Calculated properties

Q: What does r2SCAN+rVV10 give for anatase TiO<sub>2</sub>:Si (1 Si_Ti per 8 f.u.) ((001)-oriented film under 0% biaxial strain, space group P-42m, axes of the ideal anatase cell with a ≤ b) (remark: this method missed its lab check; r2SCAN+rVV10 missed a lab check of how strain shifts anatase's soft mode)?
A: The soft-mode frequency ω<sub>s</sub> in the a direction is 273 cm⁻¹, the frequency of the soft mode polarized along b is 273 cm⁻¹, the frequency of the c-polarised soft phonon is 241 cm⁻¹, the soft-mode fraction of the ionic dielectric constant along a is 0.31, the Δε<sub>soft</sub>/ε<sub>ion</sub> along b is 0.31 and the soft-mode fraction of the ionic dielectric tensor component ε<sub>ion</sub>,cc is 0.11.

Task: estimate the r2SCAN+rVV10 result for a rutile TiO<sub>2</sub> supercell (8 formula units) with 1 La and 1 Sb substituting for Ti atoms (lowest-energy configuration in the search, zero-stress geometry, symmetry C2, a ≤ b along the parent rutile axes) (remark: this method missed its lab check; the rutile cell is partly reconstructed; functionals give different forms of the rutile cell; the cell is polar, so this may be a frozen ferroelectric's response; undoped rutile TiO2 comes out much too soft).
Answer: soft-mode frequency ω<sub>s</sub> in the a direction 244 cm⁻¹, frequency of the soft mode polarized along b 244 cm⁻¹, frequency of the c-polarised soft phonon 86 cm⁻¹, soft-mode fraction of the ionic dielectric constant along a 0.22, Δε<sub>soft</sub>/ε<sub>ion</sub> along b 0.22 and soft-mode fraction of the ionic dielectric tensor component ε<sub>ion</sub>,cc 0.41

Task: estimate the r2SCAN+rVV10 result for MgO in the rock-salt structure with Be occupying 4 of the 16 Mg sites in the cell ((111)-oriented film, -2% biaxial epitaxial strain, one SQS supercell, P1 symmetry, a<sub>pc</sub> ≤ b<sub>pc</sub> ≤ c<sub>pc</sub>) (remark: this method missed its lab check; for one orientation of the dopants; r2SCAN+rVV10 missed a lab check of how strain shifts anatase's soft mode).
Answer: soft-mode frequency ω<sub>s</sub> in the a direction 423 cm⁻¹, frequency of the soft mode polarized along b 423 cm⁻¹, frequency of the c-polarised soft phonon 437 cm⁻¹, soft-mode fraction of the ionic dielectric constant along a 0.06, Δε<sub>soft</sub>/ε<sub>ion</sub> along b 0.17 and soft-mode fraction of the ionic dielectric tensor component ε<sub>ion</sub>,cc 0.17

Task: estimate the r2SCAN+rVV10 result for TiO<sub>2</sub> in the rutile structure ((110) film strained 50% of the way to the lattice of WO2, space group Imma, the ideal rutile cell's axes a ≤ b) (remark: this method missed its lab check; r2SCAN+rVV10 missed a lab check of how strain shifts anatase's soft mode; undoped rutile TiO2 comes out much too soft).
Answer: soft-mode frequency ω<sub>s</sub> in the a direction 121 cm⁻¹, frequency of the soft mode polarized along b 121 cm⁻¹, frequency of the c-polarised soft phonon 118 cm⁻¹, soft-mode fraction of the ionic dielectric constant along a 0.18, Δε<sub>soft</sub>/ε<sub>ion</sub> along b 0.18 and soft-mode fraction of the ionic dielectric tensor component ε<sub>ion</sub>,cc 0.21

Task: estimate the DFT (PBEsol) result for perovskite-type BaTiO<sub>3</sub> in which hafnium replaces 5 of the titanium atoms in 8 formula units (one quasi-random cell, stress-free, space group Amm2, pseudocubic axes a ≤ b ≤ c) (remark: the same calculation in r2SCAN+rVV10 missed its lab check; the cell is polar, so this may be a frozen ferroelectric's response; its symmetry isn't settled).
Answer: soft-mode frequency ω<sub>s</sub> in the a direction 97 cm⁻¹, frequency of the soft mode polarized along b 94 cm⁻¹, frequency of the c-polarised soft phonon 94 cm⁻¹, soft-mode fraction of the ionic dielectric constant along a 0.22, Δε<sub>soft</sub>/ε<sub>ion</sub> along b 0.11 and soft-mode fraction of the ionic dielectric tensor component ε<sub>ion</sub>,cc 0.11

Q: What does r2SCAN+rVV10 give for a perovskite superlattice with SrTiO<sub>3</sub> and LaAlO<sub>3</sub> layered parallel to the (110) plane (1 and 1 cation planes in turn, stress-free, space group Pmma, pseudocubic axes a ≤ b) (remark: this method missed its lab check; omits the quantum motion that keeps real SrTiO3 non-polar)?
A: The soft-mode frequency ω<sub>s</sub> in the a direction is 108 cm⁻¹, the frequency of the soft mode polarized along b is 108 cm⁻¹, the frequency of the c-polarised soft phonon is 157 cm⁻¹, the soft-mode fraction of the ionic dielectric constant along a is 0.27, the Δε<sub>soft</sub>/ε<sub>ion</sub> along b is 0.27 and the soft-mode fraction of the ionic dielectric tensor component ε<sub>ion</sub>,cc is 0.58.

Q: What does r2SCAN+rVV10 give for a (110) superlattice of perovskite SrTiO3 and CaTiO3 (1 and 1 cation planes in turn, stress-free, space group P42mc, pseudocubic axes a ≤ b) (remark: this method missed its lab check; the cell is polar, so this may be a frozen ferroelectric's response; omits the quantum motion that keeps real SrTiO3 non-polar)?
A: The soft-mode frequency ω<sub>s</sub> in the a direction is 101 cm⁻¹, the frequency of the soft mode polarized along b is 101 cm⁻¹, the frequency of the c-polarised soft phonon is 95 cm⁻¹, the soft-mode fraction of the ionic dielectric constant along a is 0.42, the Δε<sub>soft</sub>/ε<sub>ion</sub> along b is 0.42 and the soft-mode fraction of the ionic dielectric tensor component ε<sub>ion</sub>,cc is 0.35.

Task: estimate the DFT-LDA result for rutile-phase TiO<sub>2</sub> containing 1 Mg in place of Ti and 1 vacant O site per 8 formula units (MoO<sub>2</sub>-clamped (110) epitaxial film, most stable arrangement identified, space group P1, ideal rutile axis convention with a ≤ b) (remark: the same calculation in r2SCAN+rVV10 missed its lab check; for one orientation of the dopants; the cell is polar, so this may be a frozen ferroelectric's response; r2SCAN+rVV10 missed a lab check of how strain shifts anatase's soft mode; undoped rutile TiO2 comes out much too soft).
Answer: soft-mode frequency ω<sub>s</sub> in the a direction 117 cm⁻¹, frequency of the soft mode polarized along b 117 cm⁻¹, frequency of the c-polarised soft phonon 156 cm⁻¹, soft-mode fraction of the ionic dielectric constant along a 0.15, Δε<sub>soft</sub>/ε<sub>ion</sub> along b 0.15 and soft-mode fraction of the ionic dielectric tensor component ε<sub>ion</sub>,cc 0.22